crystal & symmetry & functional & remark & E_onset (direct absorption, α = 1/μm) [eV] & calculated energy difference ΔE (absorption onset minus band gap) [eV] & E_onset (direct absorption, α = 10/μm) [eV] & α_dir(589 nm) [per μm] & photovoltaic efficiency limit of a 0.5 μm film from direct optical transitions [%] \\
\hline
GdScS2I2 & Pmm2 & r2SCAN+rVV10 shifted to the HSE06 gap & - & 3.15 & 0.24 & 3.49 & 0.00 & 3.0 \\
BaAl4O7 & Pnma & r2SCAN shifted to the HSE06 gap & - & 6.65 & 1.11 & 7.48 & 0.00 & 0.0 \\
C6H13NO4 & P2/c & r2SCAN+rVV10 shifted to the HSE06 gap & - & 5.40 & 0.44 & 6.62 & 0.00 & 0.0 \\
C12H12O2S & P1 & r2SCAN+rVV10 shifted to the HSE06 gap & - & 3.40 & 0.09 & 4.81 & 0.00 & 1.6 \\
Na3SmMn3O3(AsO4)3 & P6_3/m & r2SCAN+U shifted to the HSE06 gap & 4f levels left out & 3.22 & 0.16 & 4.49 & 0.00 & 2.6 \\
MgZnGe2O6 & C2/c & r2SCAN shifted to the HSE06 gap & - & 4.64 & 0.25 & 5.57 & 0.00 & 0.0 \\
RbPbIF2 & Cmcm & r2SCAN shifted to the HSE06 gap + SOC & - & 3.69 & 0.03 & 3.95 & 0.00 & 0.6 \\
K2Tl3Cl5 & C2/m & r2SCAN+rVV10 shifted to the HSE06 gap & - & 3.38 & 0.07 & 4.27 & 0.00 & 1.7 \\
Sr2YNi2GaO7 & Ima2 & r2SCAN+U shifted to the HSE06 gap & - & 3.57 & 0.95 & 4.76 & 0.00 & 1.2 \\
magnesium metavanadate & C2/c & r2SCAN shifted to the HSE06 gap & - & 4.58 & 0.13 & 4.72 & 0.00 & 0.0 \\
Pb2NpO5 & Immm & r2SCAN shifted to the HSE06 gap & - & 3.37 & 0.34 & 3.74 & 0.00 & 1.9 \\
KCuPu2Cl8 & P-1 & r2SCAN+rVV10 shifted to the HSE06 gap & - & 2.83 & 0.07 & 3.63 & 0.00 & 6.4 \\